crystal	space group	theory	result
Sr10Fe10O29	Pmmm	r2SCAN+U	energy of formation -2.27 eV/atom
HoTl	Pm-3m	r²SCAN	phonon-limited resistivity at 300 K 33.4 μΩ cm